crystal & space group & system & method & remark & electron band mass [m₀] & experimental value \\
\hline
Ag2LiCl2Br & P3m1 & biaxially strained by +3% in the (0001) plane & DFT-PBE & - & 0.31 & - \\
lutetium tantalum oxide LuTaO4 & Cmmm & - & DFT (LDA) & doubtful & 0.88 & - \\
γ-Si3N4 & Fd-3m & - & DFT-PBE & - & 0.38 & Si3N4 (amorphous): electron mass 0.5 m_e (film, approximate value) \\
scheelite SrWO4 & - & - & DFT-PBEsol & - & 2.81 & - \\
TiSiO4 & Cmmm & - & DFT-PBEsol & - & 0.82 & - \\
HAlO2 & Cmc2_1 & biaxially strained by +1.6% in the (010) plane & PBE+D3(BJ) & - & 0.41 & - \\
GaBP2 & P3m1 & under biaxial strain of +1.6% in the (0001) plane, other dimensions fixed & GLLB-SC & - & 0.33 & - \\
Sn2Ge2SeTe3 & Cm & - & DFT-r2SCAN & - & 0.20 & - \\
CsP4F13 & I-4 & - & PBE+D3(BJ) & doubtful & 4.41 & - \\
Ge5SiN8 & F-43m & uniaxial strain ε = +1.5% along [001] & DFT (LDA) & - & 0.37 & - \\
HfPbSi4N8 & Pm & - & GFN1-xTB (tight binding) & - & 1.74 & - \\
hafnium molybdenum oxide HfMoO5 & C2 & - & DFT-PBEsol & - & 2.26 & - \\
HgCd3S3Se & P3m1 & - & GLLB-SC & - & 0.11 & - \\
In3GaTeSe3 & P3m1 & uniaxial strain ε = -1% along [0001] & PBE+D3(BJ) & doubtful: the gap is so narrow that the bands may be inverted & 0.06 & - \\
CuBF4 & Cmcm & - & DFT-PBE & - & 0.78 & - \\
HfTi2SiO8 & C2/m & biaxially strained by +1% in the (001) plane & DFT-PBE & doubtful & 1.23 & - \\